Calculated properties

Formula & Case & Theory & Remark & Mean length of the C-Cu bonds to the surface [Å] & Mean length of the N-Cu bonds to the surface [Å] & Mean Bader charge of a molecule's largest adsorbed fragment [e] & Change in the cell's dipole moment from the uninhibited surface (positive if its positive end points outward) [e Å] \\
\hline
bare Cu(111) & inhibitor layer of trimethylamine (bound by NMe3 → C3H8N* + ½ H2), 1.48 nm² cell, 0.7 molecules per nm² & r2SCAN+rVV10 & this layer may not form & 2.18 & 2.07 & -0.23 & 0.61 \\